First-principles data

formula & symmetry & functional & conduction-band effective mass [m_0] \\
\hline
Gd3Y13O24 & P1 & r2SCAN meta-GGA & 0.64 \\
Na$_{3}$LiBe$_{2}$H$_{8}$ & P$\bar{3}$m1, No. 164 & r2SCAN meta-GGA & 0.55 \\
Pu$_{2}$VCl$_{8}$ & C2/m, No. 12 & r²SCAN+U+rVV10 & 26.00 \\
K$_{2}$BaPu$_{2}$O$_{7}$ & I4/mmm, No. 139 & r2SCAN meta-GGA & 4.60 \\